Calculated properties

| Formula | Case | Method | Remark | Result |
|---|---|---|---|---|
| reaction Al(CH3CH(CH2)CH3)3Cl* → Al(CH3CH(CH2)CH3)2Cl* + CH3CH(CH2)CH3* on Al/Cu-terminated η2-CuAl(001) (axes b < c < a) | - | r²SCAN+rVV10//rev-vdW-DF2 | this method puts whole depositions too far uphill | reaction energy with each species adsorbed separately -0.77 eV |
| formation of cyclo[CCH₂CH₂CHCCHCH₂CH]* and H* from cyclo[CCHCH₂CH₂CHCHCH₂CH]* on the Pt(111) facet | - | optB88-vdW//rev-vdW-DF2 | not checked against measurements | reaction energy with each species adsorbed separately -0.15 eV |
| Hf(CH₃)_ads → Hf_ads + CH₃_ads on Hf/N-terminated HfN(100) | - | rev-vdW-DF2 | this method puts whole depositions too far uphill | reaction energy with each species adsorbed separately 0.68 eV |
| Si0.5Ge0.5(100)-(2×1), with one F on each dimer atom | etch step H(g) → H (on its neighbour Si), with the surface's Ge-Si parted (the first reaction of H• near the Ge-Si back bond of (*Si)2(*SiF)GeF), near the site: one Si atom starts bonded to Si at 2.35, Ge at 2.39, Ge at 2.40, Ge at 2.40 Å, 1.22 nm² cell | rev-vdW-DF2//r²SCAN+rVV10 | not checked against measurements; its electronic state is in doubt; one random arrangement of the alloy | E(product) − E(separated reactants) -1.39 eV |
| reaction SiHCl₃* → SiHCl₂* + Cl* on Ni/Si-terminated NiSi(111) precovered with 6.9 Cl per nm² | cell cross-section 1.16 nm^2 | optB88-vdW//rev-vdW-DF2 | not checked against measurements; the layer rearranges into a higher form than its reference, and a lower one may exist | reaction energy with each species adsorbed separately 0.41 eV |
| Si(111), with one H on each top Si atom | etch step (*Si)3SiI + I2(g) → (*Si)2SiI2 + *SiI (I2 breaking the Si-Si back bond), 1.15 nm² cell | RPBE//r²SCAN+rVV10 | not checked against measurements; a ligand bridges two atoms, which the equation doesn't show; other bonds change too | E(product) − E(separated reactants) 2.78 eV |
| elementary step CH₂CCH(CH₂)O* + * → CH₂CH(O)CCH* + H* on Ir(100) | - | optB88-vdW//rev-vdW-DF2 | not checked against measurements | reaction energy with each species adsorbed separately -0.25 eV |
| surface reaction Al(CH₃CH(CH₂)CH₃)Cl(ads) → Al(CH₃CH(CH₂)CH₃)(ads) + Cl(ads) on RuAl(110) with Al/Ru termination | - | rev-vdW-DF2 | this method puts whole depositions too far uphill | reaction energy with each species adsorbed separately 0.06 eV |
| the reaction CH3CH2OH* → CH3CH2O* + H* on Rh(111) precovered with 3.0 PF3 per nm² | 1.01 nm² cell | rev-vdW-DF2 | not checked against measurements | reaction energy with each species adsorbed separately -0.19 eV |
| SiBr₂Cl(ads) → SiBr₂(ads) + Cl(ads) on HfSi(210) (Si termination, b < c < a setting) | - | optB88-vdW//rev-vdW-DF2 | not checked against measurements | reaction energy with each species adsorbed separately -0.40 eV |
| non-crystalline Si₂N₂O with functional groups at areal densities of 1.7 nm⁻² (NH₂), 3.4 nm⁻² (OH) and 3.4 nm⁻² (NH) | etch step (*O)Si(OH)3 + H2O(g) → *OH + Si(OH)4(g) (H2O breaking the last Si-O back bond, with a neighbouring group of the surface as the proton's relay; once the site has reacted with 2 H2O), reacting Si initially has O nearest neighbors at 1.62, 1.62, 1.63 and 1.63 Å and loses its bond to the one at 1.62 Å, 1.18 nm² cell | HSE06-D3(BJ)//r²SCAN+rVV10 | not checked against measurements; its edge-sharing tetrahedra may be unusually reactive; one patch of a glass that a learned potential made; one site of one small amorphous model; the surface is metastable, as it has a lower form | energy of the separated products relative to the separated reactants 1.05 eV; relative energy of the adsorbed product state (separated reactants = 0) -0.15 eV; desorption energy of the gas-phase product 1.20 eV |
| β-Si3N4(0001) with 6.0 NH2 and 6.0 NH per nm² | reaction Al-N-H* + AlMe3 → Al-N-AlMe2* + CH4 (next cycle's ligand exchange; following N-H* + AlMe3 → N-AlMe2* + CH4 and then N-AlMe2* + NH3 → N-AlMe(NH2)* + CH4 and then N-AlMe(NH2)* + NH3 → N-Al(NH2)2* + CH4; the grafted Al is bonded to one N and two NH2 of the surface), 1.50 nm² cell | r²SCAN+rVV10 | not checked against measurements; other bonds change too | energy of the separated products relative to the separated reactants -2.31 eV; relative energy of the adsorbed product state before desorption (separated reactants = 0) -2.50 eV; gaseous product desorption energy 0.19 eV |
| dissociation of adsorbed CH₃OH into CH₃O* and H* on Ru(101̄5) bearing 1.2 2,3-dimethyl-1,3-butadiene per nm² | 1.69 nm² cell, dmbd: 2,3-dimethylbutadiene | optB88-vdW//rev-vdW-DF2 | not checked against measurements | reaction energy with each species adsorbed separately -0.97 eV |
| surface reaction SiH₂I₂(ads) → SiH₂I(ads) + I(ads) on Co/Si-terminated CoSi(100) initially covered with 8.5 Cl adatoms per nm² | cell cross-section 1.17 nm^2 | optB88-vdW//rev-vdW-DF2 | not checked against measurements; the surface itself rearranges; it may split as it lands; the layer rearranges into a higher form than its reference, and a lower one may exist | reaction energy with each species adsorbed separately 1.71 eV |
| (110)-oriented GaP surface, otherwise free of adsorbates | reaction C2H5* + H* → C2H6(g) (recombinative desorption) at two top atoms that face each other across a trough (Ga-C2H5 and P-H), slab area 1.25 nm² per cell | r²SCAN+rVV10 | not checked against measurements | energy of reaction including desorption of the gaseous product -0.24 eV; energy change to the adsorbed products, before desorption -0.52 eV; gaseous product desorption energy 0.28 eV |
| surface reaction NiCl₂(ads) + Si(CH₃)₃(ads) → NiCl(ads) + SiCl(CH₃)₃(ads) on Ni(111) | - | optB88-vdW//rev-vdW-DF2 | this method puts whole depositions too far uphill | reaction energy with each species adsorbed separately 0.76 eV |
| reaction SiH2Cl2* → SiH2Cl* + Cl* on Ni-terminated δ-Ni2Si(100) (axes b < a < c) precovered with 5.7 Cl per nm² | cell cross-section 1.05 nm^2 | RPBE//rev-vdW-DF2 | not checked against measurements; the layer rearranges into a higher form than its reference, and a lower one may exist | reaction energy with each species adsorbed separately 0.02 eV |
| amorphous-phase La₂Si₂O₇ | reaction La-O + CH3OH → La-OCH3 + H-O of one molecule with one La-O bond, single representative site, r(La–O) = 2.74 Å, 7 O on the attacked La, 4 La on the leaving O, angles to the bond 94°/105°/133° | r²SCAN on r²SCAN+rVV10 geometries | the same calculation in r2SCAN+rVV10 missed its lab check on reaction energies; a learned potential made the glass; other bonds change too; the search is unsure in glasses with a metal | reaction energy relative to the gas-phase molecule and the pristine glass (negative = exothermic) 1.09 eV |
| otherwise H-passivated 4H-SiC(0001) surface with bilayer-high steps | reaction CH3* + H* → CH2* + H2(g) (elimination from an adsorbed fragment; the group's H leaves with the other site's H) at two neighbouring atoms of a step's edge (C-CH3 and C-H), periodic surface cell, 2.62 nm² | rev-vdW-DF2//r²SCAN+rVV10 | not checked against measurements | energy change of reaction, final state = separated products 3.70 eV; ΔEr to the adsorbed product state, prior to desorption 3.61 eV; product desorption energy 0.08 eV |
| diamond(111) fully terminated by H, one per top-layer C atom | etch step (*C)3CH + O(g) → (*C)3C• + OH(g) (O• taking H), 0.88 nm^2 surface supercell | RPBE//r²SCAN+rVV10 | not checked against measurements; other bonds change too | net reaction energy including product desorption, relative to the separated reactants -0.40 eV; reaction energy with products still adsorbed, relative to the separated reactants -4.09 eV; E_des of the gaseous product 3.69 eV |
| otherwise clean InP(111)A with the 2×2 reconstruction | reaction C2H5* → H* + C2H4(g) (β-hydride elimination; the group's β H atom goes to a surface P atom that is bonded to its site) at two bonded surface atoms (In-C2H5 and bare P), periodic surface cell, 1.80 nm² | RPBE//r²SCAN+rVV10 | not checked against measurements | energy change of reaction, final state = separated products 0.57 eV; ΔEr to the adsorbed product state, prior to desorption 0.86 eV; product desorption energy -0.29 eV |
| amorphous-phase TiO₂ | reaction Ti-O + HBr → Ti-Br + H-O of one molecule with one Ti-O bond, one 2.08 Å bond screened for low saddle-point and product energies, nearest neighbours 5 O for the attacked Ti and 2 Ti for the leaving O, whose bond angle is 143° | rev-vdW-DF2 on r²SCAN+rVV10 geometries | the same calculation in r2SCAN+rVV10 missed its lab check on reaction energies; a learned potential made the glass; other bonds change too; the search is unsure in glasses with a metal; the molecule falls apart with no barrier; the attacked bond doesn't fully break | reaction energy relative to the gas-phase molecule and the pristine glass (negative = exothermic) -0.30 eV |
| Ti(C₆H₆)* ⟶ Ti* + C₆H₆* dissociation on the mixed Si/Ti-terminated (0001) facet of Ti₅Si₃ | - | r²SCAN+rVV10//rev-vdW-DF2 | this method puts whole depositions too far uphill; run without spin, with rev-vdW-DF2's change with spin added; the program warned about an electronic state | reaction energy with each species adsorbed separately 0.45 eV |
| (001)-(2×1) surface of Ge, clean away from the reaction site | reaction SbH2* → SbH* + H* (decomposition of an adsorbed fragment; the group's H moves to a surface Ge atom that is bonded to its site, and its Sb atom bonds to a surface Ge atom that is bonded to its site) at neighbouring atoms of two dimers in one row (Ge-SbH2 and Ge-H), periodic surface cell, 2.56 nm² | r²SCAN+rVV10 | not checked against measurements | ΔE to the best-site product found -0.65 eV |